{"compound": "Mo4NiGaC2", "space_group": "P-6m2", "method": "mBEEF", "reflectivity R(λ = 589 nm) [%]": 57.32, "refractive index at 589 nm": 3.752, "absorption index k at 589 nm": 3.548, "refractive index at 193 nm": 1.975, "absorption index k at 193 nm": 2.385}
{"compound": "Fe6CoNi", "space_group": "P-6m2", "method": "r²SCAN", "reflectivity R(λ = 589 nm) [%]": 59.52, "refractive index at 589 nm": 3.046, "absorption index k at 589 nm": 3.706, "refractive index at 193 nm": 0.944, "absorption index k at 193 nm": 1.662}